First-principles data

1. Al1 Cu2 In1 O4 (space group C2/m): WC effective mass of electrons 0.47 m_0
2. SnSi2O6 (space group C222): DFT-PBEsol effective mass of electrons 1.43 m_0